SrPtCu4 (P-6m2) by PBEsol -> B_0 114 GPa
AlAuBa2O4 (#123) by MACE-MPA-0 (machine-learned potential) -> B_0 93 GPa